Formula & Symmetry & Functional & Real relative permittivity (n² − k²) at 633 nm & Optical dielectric constant (imaginary part, 633 nm) \\
\hline
RhCr & Cmmm & r2SCAN & 0.39 & 28 \\